DFT results

wurtzite-type GaN with ytterbium substituted on 4.17% of the cation sites, 0 GPa, Ga46Yb2N48 quasirandom supercell, single configuration; PBEsol (remark: not checked against measurements); static permittivity perpendicular to c (at fixed strain): 10.29; static permittivity along c (at fixed strain): 11.45
wurtzite-type AlN with gadolinium substituted on 33.3% of the cation sites, (0001) epitaxial film, 0% biaxial strain, alloy modeled by one Al32Gd16N48 SQS; LDA (remark: not checked against measurements); static permittivity perpendicular to c (at fixed strain): 11.20; static permittivity along c (at fixed strain): 14.17
Li and Sc co-doped wurtzite ZnO (16.7% and 16.7% of cation sites, respectively), 0 GPa, Zn32Li8Sc8O48 quasirandom supercell, single configuration; HSE06 (remark: not checked against measurements); static permittivity perpendicular to c (at fixed strain): 8.75; static permittivity along c (at fixed strain): 13.69
Zn and Sn co-doped wurtzite GaN (8.33% and 8.33% of cation sites, respectively), 0 GPa, Ga40Zn4Sn4N48 quasirandom supercell, single configuration; HSE06 (remark: not checked against measurements); static permittivity perpendicular to c (at fixed strain): 9.77; static permittivity along c (at fixed strain): 11.12
wurtzite AlN with Sc on 33.3% of the cation sites, with the dopants filling whole columns along c, stress-free, Al32Sc16N48 cell; r2SCAN; static permittivity perpendicular to c (at fixed strain): 9.52; static permittivity along c (at fixed strain): 12.58
wurtzite GaN with Zn on 25% of the cation sites and Zr on 25% of the cation sites, stress-free, one quasi-random Ga24Zn12Zr12N48 cell; r2SCAN (remark: not checked against measurements); static permittivity perpendicular to c (at fixed strain): 12.08; static permittivity along c (at fixed strain): 20.12
wurtzite-type GaN with boron substituted on 16.7% of the cation sites, (0001) epitaxial film, +3% biaxial strain, alloy modeled by one Ga40B8N48 SQS; r2SCAN (remark: not checked against measurements); static permittivity perpendicular to c (at fixed strain): 11.29; static permittivity along c (at fixed strain): 11.16
wurtzite-type GaN with yttrium substituted on 41.7% of the cation sites, 0 GPa, Ga28Y20N48 quasirandom supercell, single configuration; LDA (remark: not checked against measurements); static permittivity perpendicular to c (at fixed strain): 12.36; static permittivity along c (at fixed strain): 15.60
wurtzite AlN with Mg on 25% of the cation sites and Ge on 25% of the cation sites, stress-free, one quasi-random Al24Mg12Ge12N48 cell; r2SCAN+rVV10; static permittivity perpendicular to c (at fixed strain): 8.51; static permittivity along c (at fixed strain): 9.64
Ca and Ta co-doped wurtzite AlN (16.7% and 8.33% of cation sites, respectively), 0 GPa, Al36Ca8Ta4N48 quasirandom supercell, single configuration; HSE06; static permittivity perpendicular to c (at fixed strain): 9.28; static permittivity along c (at fixed strain): 11.07
wurtzite AlN with Mg on 16.7% of the cation sites and Ti on 16.7% of the cation sites, (0001) film at 0% biaxial strain, one quasi-random Al32Mg8Ti8N48 cell; LDA (remark: not checked against measurements); static permittivity perpendicular to c (at fixed strain): 9.75; static permittivity along c (at fixed strain): 12.36
wurtzite-type AlN with boron substituted on 16.7% of the cation sites, (0001) epitaxial film, -3% biaxial strain, alloy modeled by one Al40B8N48 SQS; r2SCAN+rVV10 (remark: not checked against measurements); static permittivity perpendicular to c (at fixed strain): 7.88; static permittivity along c (at fixed strain): 11.30
wurtzite-type Al0.75Sc0.25N with gallium substituted on 8.33% of the cation sites, (0001) epitaxial film, +2% biaxial strain, alloy modeled by one Al32Sc12Ga4N48 SQS; PBEsol (remark: not checked against measurements); static permittivity perpendicular to c (at fixed strain): 10.08; static permittivity along c (at fixed strain): 14.39
wurtzite Al0.75Sc0.25N alloyed with Si at 2.08% of the metal sites and C at 2.08% of the non-metal sites, 0 GPa, Al35Sc12SiCN47 quasirandom supercell, single configuration; r2SCAN+rVV10; static permittivity perpendicular to c (at fixed strain): 9.15; static permittivity along c (at fixed strain): 12.24
Mg and Si co-doped wurtzite GaN (8.33% and 8.33% of cation sites, respectively), (0001) epitaxial film, -2% biaxial strain, alloy modeled by one Ga40Mg4Si4N48 SQS; r2SCAN (remark: not checked against measurements); static permittivity perpendicular to c (at fixed strain): 9.10; static permittivity along c (at fixed strain): 10.47
wurtzite AlN with Sr on 8.33% of the cation sites and Ge on 8.33% of the cation sites, stress-free, one quasi-random Al40Sr4Ge4N48 cell; PBEsol; static permittivity perpendicular to c (at fixed strain): 9.33; static permittivity along c (at fixed strain): 11.79
scandium-doped wurtzite GaN, 41.7% of cation sites, column-ordered along the c direction, no external stress, supercell composition Ga28Sc20N48; PBEsol (remark: not checked against measurements); static permittivity perpendicular to c (at fixed strain): 11.53; static permittivity along c (at fixed strain): 14.23
wurtzite-type Al0.67Sc0.33N with gadolinium substituted on 2.08% of the cation sites, 0 GPa, Al31Sc16GdN48 quasirandom supercell, single configuration; r2SCAN; static permittivity perpendicular to c (at fixed strain): 9.66; static permittivity along c (at fixed strain): 13.11
wurtzite ZnO with aluminum substituted on 8.33% of cation sites and a compensating cation-vacancy concentration of 4.17% of cation sites, 0 GPa, Zn42Al4O48 quasirandom supercell, single configuration; PBEsol (remark: not checked against measurements); static permittivity perpendicular to c (at fixed strain): 9.43; static permittivity along c (at fixed strain): 10.51
wurtzite AlN with Ga on 4.17% of the cation sites and La on 4.17% of the cation sites, stress-free, one quasi-random Al44Ga2La2N48 cell; PBEsol; static permittivity perpendicular to c (at fixed strain): 9.23; static permittivity along c (at fixed strain): 10.93
wurtzite-type Al0.75Sc0.25N with gallium substituted on 16.7% of the cation sites, 0 GPa, Al28Sc12Ga8N48 quasirandom supercell, single configuration; LDA; static permittivity perpendicular to c (at fixed strain): 9.68; static permittivity along c (at fixed strain): 12.48
wurtzite Al0.67Sc0.33N with Ga on 8.33% of the cation sites, (0001) film at +1% biaxial strain, one quasi-random Al28Sc16Ga4N48 cell; LDA (remark: not checked against measurements); static permittivity perpendicular to c (at fixed strain): 10.09; static permittivity along c (at fixed strain): 15.01
Zn and Zr co-doped wurtzite GaN (12.5% and 12.5% of cation sites, respectively), 0 GPa, Ga36Zn6Zr6N48 quasirandom supercell, single configuration; HSE06 (remark: not checked against measurements); static permittivity perpendicular to c (at fixed strain): 10.49; static permittivity along c (at fixed strain): 14.32
In and Lu co-doped wurtzite AlN (8.33% and 8.33% of cation sites, respectively), 0 GPa, Al40In4Lu4N48 quasirandom supercell, single configuration; PBEsol; static permittivity perpendicular to c (at fixed strain): 9.04; static permittivity along c (at fixed strain): 10.85